| compound | symmetry | system | theory | remark | result |
|---|---|---|---|---|---|
| Zr2Nb2CoIrSi4 | C222 | - | MACE-MPA-0 (machine-learned potential) | - | average volume per atom 16.3 Å^3/atom |
| VIr₂Rh | P4/mmm | under biaxial strain of +2% in the (110) plane | PBEsol | - | density of electronic states g(E) within roughly 0.2 eV on either side of the Fermi level 0.573 states/eV per atom; average Fermi velocity 4.666 10⁵ m/s; E_strained − E_unstrained 23.51 meV/atom; ⟨σ∥⟩ (tension positive) 13.36 GPa |
| Pb₃Si₅ | I-42m | - | HSE06 | - | lowest zone-center optical phonon frequency (negative if imaginary) 54.02 cm^-1 |
| BaMn₂Sn₂ | I4/mmm | - | PET-OMat-S (machine-learned potential) | without LO-TO splitting | maximum zone-center phonon frequency (no LO-TO splitting) 195 cm^-1 |
| Na2BiSbSe4 | P2/m | - | PBEsol | - | modulus of rigidity (Hill average) 22.57 GPa; isotropic Young's modulus in the Voigt–Reuss–Hill (VRH) scheme 56.63 GPa; Poisson's ratio (Hill) 0.254; aggregate compressional wave velocity VP 3.511 km/s; polycrystalline transverse sound velocity 2.015 km/s |
| Pb₄Se₂STe | Cm | - | r²SCAN+SOC | - | calculated band gap 0.19 eV |
| Ba₂HfZrO₆ | Fm-3m | under biaxial strain of -3% in the (001) plane | MACE-MPA-0+D3(BJ) (machine-learned potential) | - | E_strained − E_unstrained 32.35 meV/atom; ⟨σ∥⟩ (tension positive) -12.40 GPa |
| HfPtS₄ | P-3m1 | under biaxial strain of -2% in the (0001) plane | optB88-vdW | - | lowest zone-center optical phonon frequency (negative if imaginary) 33.93 cm^-1 |